DFT results

| compound | space group | system | theory | remark | Zn 2p binding energy shift relative to defect-free bulk in the initial-state approximation (single atom 1.7 Å from the defect centre) [eV] | Zn 2p binding energy shift relative to defect-free bulk in the initial-state approximation (single atom 2.4 Å from the defect centre) [eV] | Zn 2p binding energy shift relative to defect-free bulk in the initial-state approximation (single atom 2.8 Å from the defect centre) [eV] | Zn 2p binding energy shift relative to defect-free bulk in the initial-state approximation (single atom 2.9 Å from the defect centre) [eV] | initial-state E_B(defective) − E_B(pristine) for Zn 2p, averaged over 2 atoms 3.4 Å from the defect center [eV] | Zn 2p binding energy shift relative to defect-free bulk in the initial-state approximation (single atom 3.8 Å from the defect centre) [eV] |
|---|---|---|---|---|---|---|---|---|---|---|
| wurtzite OZn | P63mc | S_O-v_O pair, charge state +2 | r²SCAN | such values missed their lab check, which had only other elements | 2.35 | 1.30 | 1.89 | 1.87 | 1.10 | 1.71 |